DFT results

Calculations on the β-Cl4Th(110) surface (9.0 Å film) with r2SCAN yield a ⟨dNN⟩ of 2.691 Å, a separation of the film's two opposite outermost atomic planes of 9.207 Å and a shortest interatomic distance of 2.548 Å.
With rev-vdW-DF2, we obtain for a freestanding sheet of BP (space group P63/mmc) (1 layer) a ⟨dNN⟩ of 1.853 Å, a z_max − z_min of the atomic positions of 0.000 Å and an a-axis lattice constant of 3.209 Å.